When a B substitutional on C (site 6 of 8) in HfSiC2 in P1, No. 1 (on 1 of 16 sublattice sites) is calculated with DFT (LDA) (remark: doubtful: it includes the strain energy of another functional's geometry), the energy of substitution is 1.34 eV.
We ran SCAN on Sn substituting for Ga in GaAl2N3 in P63mc (1 in 8) (remark: doubtful: it includes the strain energy of another functional's geometry) and found that its energy of substitution is 3.92 eV.